{"formula": "NbO7Sr2Ta", "sg": "Amm2", "xc": "SevenNet-l3i5 (machine-learned potential)", "remark": "doubtful: the cell and its end members may not have kept one structure", "mixing energy relative to Sr2Ta2O7 and Sr2Nb2O7 in the Cmcm structure [meV atom⁻¹]": -0.065}
{"formula": "NbO14Sr4Ta3", "sg": "Amm2", "xc": "SevenNet-l3i5 (machine-learned potential)", "remark": "doubtful: the cell and its end members may not have kept one structure", "mixing energy relative to Sr2Ta2O7 and Sr2Nb2O7 in the Cmcm structure [meV atom⁻¹]": -1.017}
{"formula": "Nb3O14Sr4Ta", "sg": "Amm2", "xc": "PBEsol", "remark": "doubtful: the cell and its end members may not have kept one structure", "mixing energy relative to Sr2Ta2O7 and Sr2Nb2O7 in the Cmcm structure [meV atom⁻¹]": -0.649}